DFT results

wurtzite GaN in P63mc, Mn on Ga's site next to a vacancy of Ga, net spin 5 μB at charge 0 and 4 μB at charge -1 by HISS (remark: the spin is unsure; such barriers missed their lab check, and real ones can be far lower) -> Marcus activation energy for hole capture by the defect in charge state -1 0.45 eV
monoclinic HfO2 in P21/c, manganese dopant on a hafnium site (Mn(Hf)), net spin 3 μB at charge 0 and 4 μB at charge -1 by HISS (remark: such barriers missed their lab check, and real ones can be far lower) -> electron capture barrier from Marcus theory (initial charge state 0) 1.69 eV
ordered Hf0.5Zr0.5O2 in Pc, tungsten dopant on a hafnium site (W(Hf)), net spin 0 μB at charge +2 and 1 μB at charge +1 by DD-r²SCAN (remark: such barriers missed their lab check, and real ones can be far lower) -> electron capture barrier from Marcus theory (initial charge state +2) 1.00 eV
alpha-quartz SiO2, hafnium–hydrogen defect pair (Hf(Si)–H(i)), net spin 0 μB at charge +1 and 1 μB at charge 0 by DFT-r2SCAN (remark: one charge is never the lowest (negative U); such barriers missed their lab check, and real ones can be far lower) -> electron capture barrier from Marcus theory (initial charge state +1) 0.00 eV, hole capture barrier E_b (classical, CCD, initial charge state q = 0) 1.17 eV, Marcus activation energy for hole capture by the defect in charge state 0 1.32 eV
diamond cubic Si in Fd-3m, vacancy of Si, net spin 1 μB at charge -1 and 0 μB at charge -2 by DFT-HSE06 (remark: the spin is unsure; other motions may carry the capture; the carrier moves to other atoms on the way, and a lower barrier may exist; one vibration describes it poorly; such barriers missed their lab check, and real ones can be far lower) -> Marcus activation energy for hole capture by the defect in charge state -2 0.34 eV
4H-SiC, magnesium dopant on a silicon site (Mg(Si)), on the quasi-cubic site of Si, net spin 3 μB at charge +1 and 2 μB at charge 0 by DD-r²SCAN (remark: such barriers missed their lab check, and real ones can be far lower) -> Marcus activation energy for hole capture by the defect in charge state 0 0.01 eV
monoclinic Ga2O3, arsenic dopant on an oxygen site (As(O)), on the O site with 3 Ga neighbours at a mean 1.91 Å, net spin 0 μB at charge +1 and 1 μB at charge 0, in a metastable form at charge +1 by HISS (remark: a lower electronic state was found; one charge is never the lowest (negative U); one vibration describes it poorly; other motions may carry the capture; the host also self-traps holes; from an extrapolated curve; such barriers missed their lab check, and real ones can be far lower) -> Marcus activation energy for hole capture by the defect in charge state 0 0.19 eV
beta-Si3N4 in P63/m, germanium dopant on a nitrogen site (Ge(N)), on the N site with 3 Si neighbours at a mean 1.73 Å, net spin 0 μB at charge +3 and 1 μB at charge +2, in a metastable form at charge +3 by DFT-r2SCAN (remark: one charge is never the lowest (negative U); one vibration describes it poorly; one charge would lose its carrier to a band; from an extrapolated curve; such barriers missed their lab check, and real ones can be far lower) -> Marcus activation energy for hole capture by the defect in charge state +2 0.62 eV